At the GGA-PBE level, trigonal ordered Ge0.875Sn0.125 (#156) ((0001) in-plane biaxial strain of +3%) shows a lowest optical phonon at the zone centre (negative if imaginary) of 39.78 cm⁻¹. At the PBE+D3 level, 1T-Se2Sn (#164) ([1-100], [11-20] shear strain component = +1.5%) shows a lowest optical phonon at the zone centre (negative if imaginary) of 118.8 cm⁻¹.